First-principles data

## scheelite-type scandium vanadate, -0.75% biaxial strain in the (001) plane
DFT-PBEsol results
strain energy per atom: 1.263 meV atom⁻¹
⟨σ_∥⟩ (tension positive): -2.655 GPa